Calculations on manganese platinum germanide (MnPtGe) in P-6m2 with PBEsol yield an elastic stiffness c12 of 215.8 GPa, an elastic stiffness c13 of 73.68 GPa, an elastic stiffness c33 of 217.1 GPa, an elastic stiffness c44 of 46.63 GPa, a maximum site-projected spin moment of 3.534 Bohr magnetons and a Poisson's ratio ν_H in the Hill approximation of 0.390. Calculations on manganese ruthenium cobalt silicide (MnRuCoSi) in F-43m with PBEsol yield an elastic stiffness c12 of 204.2 GPa, an elastic stiffness c44 of 137.0 GPa, a maximum site-projected spin moment of 2.887 Bohr magnetons, a Poisson's ratio ν_H in the Hill approximation of 0.313, an aggregate compressional wave velocity V_P of 6.829 km/s and an aggregate shear-wave velocity V_S of 3.560 km/s.